{"compound": "monoclinic Ba2CoB2O6(100) surface", "space_group": "#12", "system": "film 12.5 angstroms in thickness", "method": "r²SCAN+rVV10", "remark": "not the ground state", "conduction band minimum below the vacuum level [eV]": 1.89}